With r2SCAN+rVV10 with HSE06 band edges, we obtain for the cubic copper(I) iodide (110)/chalcopyrite copper indium telluride (110) interface (remark: not checked against measurements) a valence offset (film less substrate) of -0.44 eV and a conduction offset (film less substrate) of 1.28 eV. Calculations on the tetragonal InGaAs2(001) [zincblende (100)]/cubic indium arsenide (100) interface, fit 4 with r2SCAN+rVV10 with HSE06 band edges (remark: not checked against measurements) yield a valence offset (film less substrate) of 0.10 eV and a conduction offset (film less substrate) of 0.37 eV. With HSE06 hybrid DFT, we obtain for the cubic indium phosphide (100)/tetragonal magnesium silicon arsenide (001) interface, fit 2 (remark: not checked against measurements) a valence offset (film less substrate) of -0.11 eV and a conduction offset (film less substrate) of -0.48 eV. Calculations on the cubic zirconia(110)/ferroelectric orthorhombic hafnium oxide (110) interface with r2SCAN+rVV10 with HSE06 band edges yield a valence offset (film less substrate) of 0.28 eV and a conduction offset (film less substrate) of -0.77 eV. With r2SCAN+rVV10 with HSE06 band edges, we obtain for the apatite Ca5P3O12F(0001)/trigonal SrMg2N2(0001) interface a valence offset (film less substrate) of -4.04 eV and a conduction offset (film less substrate) of 0.56 eV. With r2SCAN+rVV10 with HSE06 band edges, we obtain for the tetragonal tin monoxide (001)/silicon carbide (100) (F-43m) interface a valence offset (film less substrate) of 1.47 eV and a conduction offset (film less substrate) of -0.52 eV. Calculations on the tetragonal InGaP2(112) [zincblende (110)]/tetragonal AlInAs2(100) [zincblende (110)] interface, fit 4 with r2SCAN+rVV10 with dielectric-dependent hybrid r2SCAN band edges (remark: not checked against measurements) yield a valence offset (film less substrate) of -0.23 eV and a conduction offset (film less substrate) of 0.08 eV. With r2SCAN+rVV10 with HSE06 band edges, we obtain for F-43m TbNiSb(110) on I-42d ZnSiAs2(110) (remark: 4f levels left out) a valence offset (film less substrate) of 0.30 eV and a conduction offset (film less substrate) of -0.95 eV. With r2SCAN+rVV10 with HSE06 band edges, we obtain for the tetragonal lithium hydroxide (001)/cubic Ca3BiN(100) interface a valence offset (film less substrate) of -4.99 eV and a conduction offset (film less substrate) of 0.49 eV. Calculations on the cubic spinel zinc thioaluminate (111)/trigonal magnesium iodide (0001) interface with r2SCAN+rVV10 with HSE06 band edges yield a valence offset (film less substrate) of 1.51 eV and a conduction offset (film less substrate) of 0.78 eV. With r2SCAN+rVV10 with HSE06 band edges, we obtain for Pnma SrZrO3(001) on P42/mnm MnF2(100) a valence offset (film less substrate) of -0.98 eV and a conduction offset (film less substrate) of -0.49 eV. With r2SCAN+rVV10 with HSE06 band edges, we obtain for P-4m2 HgCdTe2(001) [zincblende (100)] on P42/mnm FeF2(001) a valence offset (film less substrate) of 0.71 eV and a conduction offset (film less substrate) of -2.57 eV.